Simulation summary

monoclinic NbWSe4 (space group No. 12) (+2% equibiaxial strain in (100), other strain components zero) was studied in PBE+D3(BJ), where its energy difference ΔE with respect to the unstrained lattice equals 10.07 meV/atom and its average in-plane normal stress (+ tensile, − compressive) equals 3.898 GPa.

Within PET-OMat-S (machine-learned potential), rhombohedral ZnCdHfGeO6 (space group No. 146) (+2.25% equibiaxial strain in (0001), other strain components zero) is found to have an energy difference ΔE with respect to the unstrained lattice of 15.90 meV/atom and an average in-plane normal stress (+ tensile, − compressive) of 9.405 GPa.

Within PET-MAD-S 1.6 (machine-learned potential), monoclinic YSc2InN4 (space group No. 10) (+1% [001] uniaxial strain) is found to have an energy difference ΔE with respect to the unstrained lattice of 1.225 meV/atom and a uniaxial normal stress (compression negative) of 3.043 GPa.

baddeleyite-type TaNO (biaxially strained by -0.8% in the (010) plane) was studied in LDA, where its energy difference ΔE with respect to the unstrained lattice equals 2.326 meV/atom and its average in-plane normal stress (+ tensile, − compressive) equals -4.193 GPa.

Ta2W2CN (space group P2/m) (-1.5% uniaxial strain along [100]) was studied in MACE-MPA-0 (machine-learned potential), where its energy difference ΔE with respect to the unstrained lattice equals 2.822 meV/atom and its uniaxial normal stress (compression negative) equals -4.595 GPa.

Within PBE, In4Al4As7Sb (space group Pm) (+1% biaxial strain in the (001) plane, other dimensions held) is found to have an energy difference ΔE with respect to the unstrained lattice of 2.082 meV/atom and an average in-plane normal stress (+ tensile, − compressive) of 1.202 GPa.

Within SevenNet-l3i5 (machine-learned potential), hexagonal FeCo7 (space group No. 187) (biaxially strained by +1.6% in the (0001) plane) is found to have an energy difference ΔE with respect to the unstrained lattice of 4.969 meV/atom and an average in-plane normal stress (+ tensile, − compressive) of 4.763 GPa.

thiospinel ZnCr2S4 (-1.5% [001] uniaxial strain) was studied in PET-OMat-S (machine-learned potential), where its energy difference ΔE with respect to the unstrained lattice equals 0.941 meV/atom and its uniaxial normal stress (compression negative) equals -1.143 GPa.